Simulation summary

When the (10-10) facet of MgCd3Zn2S6 (P31m) (slab thickness = 12.0 Å) is calculated with r2SCAN+D4, the surface energy per unit area is 0.50 J m-2.

When the (100) facet of SrAg3Ga (I4mm) (slab thickness = 4.7 Å) is calculated with r2SCAN+SOC, the surface energy per unit area is 0.77 J m-2.